Computed values

Compound & Symmetry & System & Method & Remark & Result \\
\hline
zinc-blende CdTe & F-43m & In on Cd's site, charge +1, atom: Cd with 4 Te at 2.83 to 2.89 Å, 4.7 Å from the defect & PBEsol ΔSCF on r2SCAN geometries & such values missed their lab check, which had only other elements & change in cadmium 3d binding energy from its perfect-crystal value 0.27 eV \\
zinc-blende indium monophosphide & - & complex of Cd substituting for In and a missing P atom, charge +2, atom: Cd with 3 P at 2.48 Å, part of the defect & PBEsol ΔSCF on r2SCAN geometries & such values missed their lab check, which had only other elements; one k-point can split like atoms by about 0.3 eV & Cd 3d core-level binding energy shift relative to substitutional Cd on the In site in charge state -1 1.20 eV \\